Simulation summary

| Compound | Case | Method | Remark | Quadrupole coupling eQVzz/h of ⁶⁹Ga [MHz] |
|---|---|---|---|---|
| hexagonal GaN | (Ca_Ga + Fe_Ga) complex, charge 0, spin 2, about Cs symmetry, nucleus: Ga with 4 N at 1.92 to 1.96 Å, 3.25 Å from the atom with the most spin, mean of 2 alike | DD-PBE0 on HSE06 geometries | the sign means little, as η is near 1 | 14.5 |